Calculated properties

Calculations on the Fe$_{\mathrm{C}}$ defect in C [Fd-3m] (ground-state configuration in each charge state) with HSE06 yield a Fermi level above E$_V$ at which the stable charge state changes between 0 and -1, for a hydrostatic volume change of -1.5% of 4.030 eV, a Fermi level above E$_V$ at which the stable charge state changes between 0 and -1, for a hydrostatic volume change of +1.5% of 3.956 eV, an E$_v$-referenced 0/-1 charge-state transition energy at -2% biaxial strain in the (001) plane, most favourable orientation of 3.815 eV, an E$_v$-referenced 0/-1 charge-state transition energy at +2% biaxial strain in the (001) plane, most favourable orientation of 3.518 eV and an ε(0/-1) − E$_{VBM}$ for the lowest-energy orientation under [110] uniaxial stress at -1% strain of 3.922 eV.
With HSE06, we obtain for the (N$_{\mathrm{O}}$ + La$_{\mathrm{Hf}}$) complex in ferroelectric orthorhombic HfO$_2$ (ground-state configuration in each charge state) (remark: the supercell may bias an open shell's anisotropy; not checked against measurements) a Fermi level above E$_V$ at which the stable charge state changes between +2 and +1, for a hydrostatic volume change of -1.5% of 1.830 eV, a Fermi level above E$_V$ at which the stable charge state changes between +2 and +1, for a hydrostatic volume change of +1.5% of 1.827 eV, a (+2/+1) charge transition level above the VBM at +2% biaxial strain in the (001) plane of 1.774 eV, a CTL (+2/+1) referenced to the valence band edge at -1% strain, uniaxial loading along [100] of 1.817 eV and a CTL (+2/+1) referenced to the valence band edge at +1% strain, uniaxial loading along [100] of 1.836 eV.
Calculations on the (N$_{\mathrm{i}}$ + Ge$_{\mathrm{Ga}}$) complex in GaN (ground-state configuration in each charge state) with HSE06 (remark: not checked against measurements) yield a Fermi level above E$_V$ at which the stable charge state changes between +1 and 0, for a hydrostatic volume change of -1.5% of 1.793 eV, a Fermi level above E$_V$ at which the stable charge state changes between +1 and 0, for a hydrostatic volume change of +1.5% of 1.806 eV, a (+1/0) charge transition level above the VBM at +2% biaxial strain in the (001) plane of 1.659 eV, an ε(+1/0) − E$_{VBM}$ for the lowest-energy orientation under [100] uniaxial stress at -1% strain of 1.745 eV and an ε(+1/0) − E$_{VBM}$ for the lowest-energy orientation under [100] uniaxial stress at +1% strain of 1.786 eV.
Calculations on the La$_{\mathrm{Al}}$ defect in sapphire (Al$_2$O$_3$) (ground-state configuration in each charge state) with HSE06 (remark: the supercell may bias an open shell's anisotropy; not checked against measurements) yield a Fermi level above E$_V$ at which the stable charge state changes between +1 and 0, for a hydrostatic volume change of -1.5% of 0.766 eV, a Fermi level above E$_V$ at which the stable charge state changes between +1 and 0, for a hydrostatic volume change of +1.5% of 0.793 eV, a (+1/0) charge transition level above the VBM at -2% biaxial strain in the (001) plane of 0.817 eV, a (+1/0) charge transition level above the VBM at +2% biaxial strain in the (001) plane of 0.549 eV, an ε(+1/0) − E$_{VBM}$ for the lowest-energy orientation under [100] uniaxial stress at -1% strain of 0.807 eV and an ε(+1/0) − E$_{VBM}$ for the lowest-energy orientation under [100] uniaxial stress at +1% strain of 0.767 eV.
Calculations on the (W$_{\mathrm{Hf}}$ + Mg$_{\mathrm{Hf}}$) complex in ordered Hf$_{0.5}$Zr$_{0.5}$O$_2$ [Pc] (ordered alloy, lowest-energy configuration for each charge state) with HSE06 (remark: the supercell may bias an open shell's anisotropy; not checked against measurements) yield a Fermi level above E$_V$ at which the stable charge state changes between -1 and -2, for a hydrostatic volume change of -1.5% of 3.931 eV, a Fermi level above E$_V$ at which the stable charge state changes between -1 and -2, for a hydrostatic volume change of +1.5% of 3.833 eV, a (-1/-2) charge transition level above the VBM at -2% biaxial strain in the (001) plane of 3.957 eV, a CTL (-1/-2) referenced to the valence band edge at -1% strain, uniaxial loading along [100] of 3.855 eV and a CTL (-1/-2) referenced to the valence band edge at +1% strain, uniaxial loading along [100] of 3.899 eV.
With HSE06, we obtain for the (Y$_{\mathrm{Zr}}$ + N$_{\mathrm{O}}$) complex in ZrSiO$_4$ [I4$_1$/amd] (ground-state configuration in each charge state) (remark: the pair may not be bound; the supercell may bias an open shell's anisotropy; not checked against measurements) a Fermi level above E$_V$ at which the stable charge state changes between 0 and -1, for a hydrostatic volume change of -1.5% of 1.996 eV, a Fermi level above E$_V$ at which the stable charge state changes between 0 and -1, for a hydrostatic volume change of +1.5% of 1.987 eV, a (0/-1) charge transition level above the VBM at -2% biaxial strain in the (001) plane of 1.992 eV, a (0/-1) charge transition level above the VBM at +2% biaxial strain in the (001) plane of 1.982 eV, an ε(0/-1) − E$_{VBM}$ for the lowest-energy orientation under [100] uniaxial stress at -1% strain of 2.004 eV and an ε(0/-1) − E$_{VBM}$ for the lowest-energy orientation under [100] uniaxial stress at +1% strain of 2.005 eV.
Calculations on the (Na$_{\mathrm{Mg}}$ + Na$_{\mathrm{Mg}}$) complex in MgO (ground-state configuration in each charge state) with HSE06 (remark: the pair may not be bound; the supercell may bias an open shell's anisotropy; not checked against measurements) yield a Fermi level above E$_V$ at which the stable charge state changes between -1 and -2, for a hydrostatic volume change of -1.5% of 1.003 eV, a Fermi level above E$_V$ at which the stable charge state changes between -1 and -2, for a hydrostatic volume change of +1.5% of 0.967 eV, an E$_v$-referenced -1/-2 charge-state transition energy at -2% biaxial strain in the (001) plane, most favourable orientation of 0.980 eV, an E$_v$-referenced -1/-2 charge-state transition energy at +2% biaxial strain in the (001) plane, most favourable orientation of 0.922 eV, an ε(-1/-2) − E$_{VBM}$ for the lowest-energy orientation under [110] uniaxial stress at -1% strain of 0.984 eV and an ε(-1/-2) − E$_{VBM}$ for the lowest-energy orientation under [110] uniaxial stress at +1% strain of 0.936 eV.
With HSE06, we obtain for In on Si's site next to Te on Si's site in diamond cubic Si [Fd-3m] (in its lowest form at each charge) a Fermi level above E$_V$ at which the stable charge state changes between +1 and 0, for a hydrostatic volume change of -1.5% of 1.042 eV, a Fermi level above E$_V$ at which the stable charge state changes between +1 and 0, for a hydrostatic volume change of +1.5% of 1.070 eV, an ε(+1/0) − E$_{VBM}$ for the lowest-energy orientation under [110] uniaxial stress at -1% strain of 0.959 eV and an ε(+1/0) − E$_{VBM}$ for the lowest-energy orientation under [110] uniaxial stress at +1% strain of 0.992 eV.
Calculations on the (Ga$_{\mathrm{Si}}$ + B$_{\mathrm{Si}}$) complex in 4H-SiC (ground-state configuration in each charge state) with HSE06 (remark: the pair may not be bound; not checked against measurements) yield a Fermi level above E$_V$ at which the stable charge state changes between -1 and -2, for a hydrostatic volume change of -1.5% of 1.070 eV, a Fermi level above E$_V$ at which the stable charge state changes between -1 and -2, for a hydrostatic volume change of +1.5% of 1.051 eV, a (-1/-2) charge transition level above the VBM at -2% biaxial strain in the (001) plane of 1.069 eV, a (-1/-2) charge transition level above the VBM at +2% biaxial strain in the (001) plane of 0.911 eV, an ε(-1/-2) − E$_{VBM}$ for the lowest-energy orientation under [100] uniaxial stress at -1% strain of 1.026 eV and an ε(-1/-2) − E$_{VBM}$ for the lowest-energy orientation under [100] uniaxial stress at +1% strain of 1.028 eV.
Calculations on the (Li$_{\mathrm{Ga}}$ + Hf$_{\mathrm{Ga}}$) complex in β-Ga$_2$O$_3$ [C2/m] (ground-state configuration in each charge state) with HSE06 (remark: the supercell may bias an open shell's anisotropy; its two charges lie on unlike sites or axes; not checked against measurements) yield a Fermi level above E$_V$ at which the stable charge state changes between +1 and 0, for a hydrostatic volume change of -1.5% of 0.871 eV, a Fermi level above E$_V$ at which the stable charge state changes between +1 and 0, for a hydrostatic volume change of +1.5% of 0.853 eV, a (+1/0) charge transition level above the VBM at -2% biaxial strain in the (001) plane of 0.816 eV, a (+1/0) charge transition level above the VBM at +2% biaxial strain in the (001) plane of 0.840 eV, a CTL (+1/0) referenced to the valence band edge at -1% strain, uniaxial loading along [100] of 0.852 eV and a CTL (+1/0) referenced to the valence band edge at +1% strain, uniaxial loading along [100] of 0.874 eV.
With HSE06, we obtain for the Ag$_{\mathrm{Zn}}$ defect in ZnSe (ground-state configuration in each charge state) (remark: not checked against measurements) a Fermi level above E$_V$ at which the stable charge state changes between 0 and -1, for a hydrostatic volume change of -1.5% of 0.388 eV, a Fermi level above E$_V$ at which the stable charge state changes between 0 and -1, for a hydrostatic volume change of +1.5% of 0.378 eV, an E$_v$-referenced 0/-1 charge-state transition energy at -2% biaxial strain in the (001) plane, most favourable orientation of 0.382 eV, an E$_v$-referenced 0/-1 charge-state transition energy at +2% biaxial strain in the (001) plane, most favourable orientation of 0.373 eV, an ε(0/-1) − E$_{VBM}$ for the lowest-energy orientation under [110] uniaxial stress at -1% strain of 0.374 eV and an ε(0/-1) − E$_{VBM}$ for the lowest-energy orientation under [110] uniaxial stress at +1% strain of 0.381 eV.
Calculations on the Zr$_{\mathrm{Ga}}$ defect in GaAs (ground-state configuration in each charge state) with HSE06 yield a Fermi level above E$_V$ at which the stable charge state changes between +1 and 0, for a hydrostatic volume change of -1.5% of 1.025 eV, a Fermi level above E$_V$ at which the stable charge state changes between +1 and 0, for a hydrostatic volume change of +1.5% of 1.031 eV, an E$_v$-referenced +1/0 charge-state transition energy at -2% biaxial strain in the (001) plane, most favourable orientation of 0.883 eV, an E$_v$-referenced +1/0 charge-state transition energy at +2% biaxial strain in the (001) plane, most favourable orientation of 0.849 eV, an ε(+1/0) − E$_{VBM}$ for the lowest-energy orientation under [110] uniaxial stress at -1% strain of 0.955 eV and an ε(+1/0) − E$_{VBM}$ for the lowest-energy orientation under [110] uniaxial stress at +1% strain of 0.988 eV.
With HSE06, we obtain for As on B's site next to Si on B's site in cubic BAs [F-43m] (in its lowest form at each charge) (remark: the pair may not be bound; not checked against measurements) a Fermi level above E$_V$ at which the stable charge state changes between +1 and 0, for a hydrostatic volume change of -1.5% of 1.382 eV, a Fermi level above E$_V$ at which the stable charge state changes between +1 and 0, for a hydrostatic volume change of +1.5% of 1.425 eV and an ε(+1/0) − E$_{VBM}$ for the lowest-energy orientation under [110] uniaxial stress at -1% strain of 1.266 eV.